| compound | symmetry | theory | formation enthalpy [eV/atom] |
|---|---|---|---|
| Ti3InN | Cmmm, No. 65 | DFT (PBEsol) | -0.97 |